Simulation summary

cubic neptunium monotelluride [Fm-3m], (110) facet, 10.8 Å thick film by r2SCAN+SOC => largest spin moment on one atom 4.179 μB, largest orbital moment on one atom, in size 1.582 μB
monoclinic Mn2Sn3O8 [C2/m], (100) facet, 10.0 Å thick film by WC => largest spin moment on one atom 4.600 μB
ZrVI6 [P-31m] by r2SCAN+D3(BJ) (remark: not the ground state) => largest spin moment on one atom 2.647 μB
hexagonal magnesium boronitride [P63/mmc], substitutional Hf on the Mg site (3-fold site), site fraction 1/18 by DFT-LDA => largest spin moment on one atom 0.000 μB